{"formula": "2H-MoSe2 (space group P63/mmc) with V replacing 3.12% of the Mo atoms (5.0×10²⁰ cm⁻³)", "case": "layered crystal in bulk form, neutral dopant superlattice, r2SCAN+rVV10 cell parameters of the undoped host, SOC excluded", "xc": "TASK on r2SCAN+rVV10 geometries", "remark": "the same calculation in HSE06 missed its lab check", "optical effective mass along c (undoped host with as many holes in rigid bands) [m_e]": 1.30, "optical effective mass perpendicular to c (undoped host with as many holes in rigid bands) [m_e]": 0.833}
{"formula": "clean W(100)", "case": "one impact of a neutral 8 eV He atom, θ = 0° from the surface normal, impact parameter b = 0.90 Å (W, top layer) and 1.31 Å (W, depth 1.5 Å), T_slab = 0 K, depth = 0 at the topmost host atom, negative above", "xc": "r2SCAN molecular dynamics", "remark": "one trajectory, not a mean", "distance from the projectile to its nearest atom (at 0.7 fs) [Å]": 3.49, "distance from the projectile to its nearest atom (at 4 fs) [Å]": 2.87, "distance from the projectile to its nearest atom (at 7.3 fs) [Å]": 2.26, "distance from the projectile to its nearest atom (at 10.8 fs) [Å]": 1.68, "distance from the projectile to its nearest atom (at 14.7 fs) [Å]": 1.32, "distance from the projectile to its nearest atom (at 15.5 fs) [Å]": 1.35}
{"formula": "monovacancy at the hcp-Ru(10-11) surface", "case": "unreconstructed surface, lowest-energy termination", "xc": "DFT-r2SCAN", "remark": "this method missed its lab check on pure metals' adatoms; may include the magnetism of the slab's underside; uses lower magnetic states in which it wasn't relaxed", "migration barrier (along [010]) [eV]": 1.04, "activation energy of diffusion, formation plus migration (along [010]) [eV]": 2.30, "migration barrier (across [010]) [eV]": 1.40, "activation energy of diffusion, formation plus migration (across [010]) [eV]": 2.65}
{"formula": "otherwise H-covered Si(110)", "case": "reaction SiH2CH3* + H* → SiH2* + CH4(g) (elimination from an adsorbed fragment; the group's CH3 leaves with the other site's H) at two bonded surface atoms (Ge-SiH2CH3 and Ge-H), 1.25 nm² cell", "xc": "r2SCAN+rVV10", "remark": "its k-points omit Γ, so the gap may be too wide; the path's product lies well above the lowest", "highest occupied level of the slab (after the step, with any gaseous product gone, relative to vacuum) [eV]": -4.91, "lowest unoccupied level of the slab (after the step, with any gaseous product gone, relative to vacuum) [eV]": -3.97}
{"formula": "vapor-phase elimination of atomic Cl from AgCl(NH3) to give Ag(NH3)", "xc": "CCSD(T)//ωB97X-D3(BJ)", "remark": "not checked against measurements", "bond dissociation energy at 0 K [eV]": 4.20}
{"formula": "cubic diamond (carbon)", "case": "substitutional Na atom (Na_C), charge-state-specific ground-state geometry", "xc": "DD-r2SCAN", "remark": "the spin is unsure", "transition level above valence band (+1/0) [eV]": 1.75, "pressure coefficient of the transition level's height above the valence band (+1/0) [meV/GPa]": -1, "pressure coefficient of the transition level's depth below the conduction band (+1/0) [meV/GPa]": 6}
{"formula": "Si–Si bond oxidation by H2O2 in water at a SiH2-Si edge site of the H-capped Si10 cage cluster modeling Si(100)", "case": "reactants plus 3 explicit H2O, etchant conc. 1 M, multistep oxidative route", "xc": "PBE0-D3(BJ)/SMD//B3LYP-D4", "remark": "this method missed its lab check; a lower path may exist", "Gibbs energy barrier at 25 °C (largest rise from the reactants or any minimum reached first) [kJ/mol]": 125.1, "log10 of the Eyring rate per bond in s⁻¹ (25 °C, 1 mol/L of etchant)": -9.1}
{"formula": "amorphous Ga2O3 (a-Ga2O3)", "case": "O atom (bonded to 3 Ga at 1.80 to 2.04 Å), quenched, defect-free, sample ID 3", "xc": "r2SCAN with semicore states", "remark": "such values missed their lab check; a learned potential made the glass", "quadrupole coupling C_Q of ¹⁷O [MHz]": 5.59}
{"formula": "gas-phase dissociation Cu(NH2)(acac) → Cu(NH2) + acac", "case": "acac: acetylacetonato", "xc": "ωB97M-V//ωB97X-D3(BJ)", "remark": "not checked against measurements", "bond dissociation energy at 0 K [eV]": 3.19}
{"formula": "vapor-phase elimination of atomic F from CoH2F to give CoH2", "xc": "ωB97M-V//ωB97X-D3(BJ)", "remark": "not checked against measurements; a ground state's spin is unsure; a species has a lower, rearranged form", "bond dissociation energy at 0 K [eV]": 3.26}
{"formula": "reaction Al(CH3CH(CH2)CH3)(N(CH3)2)* → Al(CH3CH(CH2)CH3)* + N(CH3)2* on Al-terminated Al3Ti(110)", "xc": "RPBE//rev-vdW-DF2", "activation barrier from the adsorbed reactant [eV]": 0.80}
{"formula": "NbF5* + SiI3* → NbF4* + SiFI3* on NbSi2(10-12) (Si termination)", "xc": "rev-vdW-DF2", "remark": "this method missed its lab check; further bonds break past the saddle", "activation barrier from the separately adsorbed reactants [eV]": 0.43}
{"formula": "a-InZnO (In:Zn = 1:3)", "case": "O atom (bonded to 1 In and 3 Zn; 2.73 Å from the defect) at interstitial H (charge -1; as H on metal; nearest metals Zn at 1.7 Å, Zn at 1.7 Å, Zn at 2.9 Å, In at 2.9 Å and Zn at 3.1 Å)", "xc": "LAK on r2SCAN geometries", "remark": "such values missed their lab check; a learned potential made the glass; usually not the lowest form at this charge; the sign means little, as η is near 1", "quadrupole coupling C_Q of ¹⁷O [MHz]": -2.34}
{"formula": "surface reaction Al(N(CH3)2)3(ads) + RuCl2(CO)3(ads) → Al(N(CH3)2)3Cl(ads) + RuCl(CO)3(ads) on Al-terminated RuAl(100)", "xc": "r2SCAN+rVV10//rev-vdW-DF2", "remark": "the same calculation in rev-vdW-DF2 missed its lab check; close to its periodic image, so may depend on the cell's size; further bonds break past the saddle", "activation barrier from the separately adsorbed reactants [eV]": 1.18}
{"formula": "aqueous oxidation of the Si-Si bond of Si(BH3⁻)(SiH3)(OH)-SiH3 (a cluster model of silicon with boron) by HO2⁻", "case": "reactants plus 3 explicit H2O, etchant conc. 1 M, multistep oxidative route", "xc": "B3LYP-D4/C-PCM", "remark": "this method missed its lab check; continuum solvation is poor at so high a charge", "Gibbs energy rise at 25 °C (between the two points that set ωB97M-V's barrier) [kJ/mol]": 62.5}
{"formula": "P42/nmc tetragonal HfO2, Ba on 6.25% of cation sites, compensating O vacancies on 3.12% of O sites", "case": "epitaxially strained to the (001) plane of the polar phase at +2% biaxial strain, in its own lowest-energy orientation, single Hf30Ba2O62 SQS", "xc": "DFT-PBEsol", "remark": "the same calculation in r2SCAN+rVV10 missed its lab check; the tetragonal cell is distorted, and is tetragonal only on average", "mean static permittivity (at fixed strain)": 29.4, "static permittivity normal to the film (at fixed strain, with its fourfold axis in the film's plane)": 34.4, "lowest principal static permittivity (at fixed strain)": 23.0, "middle principal static permittivity (at fixed strain)": 30.2, "highest principal static permittivity (at fixed strain)": 34.9}